Calculated properties

At the HSE06 hybrid DFT level, a Ga(Hf) center in CdI2-type HfS₂ shows a distance from the Ga atom to its nearest neighbour, S (charge +1) of 2.26 Å, a displacement of the Ga atom from the lattice site (charge +1) of 0.88 Å, a distance from the Ga atom to its nearest neighbour, S (charge -1) of 2.47 Å and a displacement of the Ga atom from the lattice site (charge -1) of 0.01 Å.

According to r²SCAN+rVV10, Ga on Mo's site in 3R-MoS2 (space group R3m) has a distance from the Ga atom to its nearest neighbour, S (charge 0) of 2.44 Å, a displacement of the Ga atom from the lattice site (charge 0) of 0.02 Å, a distance from the Ga atom to its nearest neighbour, S (charge -1) of 2.42 Å, a displacement of the Ga atom from the lattice site (charge -1) of 0.02 Å, a distance from the Ga atom to its nearest neighbour, S (charge -2) of 2.42 Å and a displacement of the Ga atom from the lattice site (charge -2) of 0.01 Å.

At the HSE06 hybrid DFT level, a Ga(Cd) center in wurtzite CdS (space group P6₃mc) shows a distance from the Ga atom to its nearest neighbour, S (charge +1) of 2.32 Å and a displacement of the Ga atom from the lattice site (charge +1) of 0.01 Å.